- diamond cubic Si in Fd-3m, Zn on Si's site next to interstitial Fe, charge 0, spin 2, about Cs symmetry, nucleus: Si with 4 Si at 2.36 to 2.40 Å and 1 Fe at 2.91 Å, 2.91 Å from the atom with the most spin, mean of 2 alike: PBEsol on HSE06 geometries (remark: the isotropic part lacks core polarization) isotropic ²⁹Si hyperfine coupling a -6.09 MHz, axial ²⁹Si hyperfine coupling b (A∥ = a + 2b) -0.50 MHz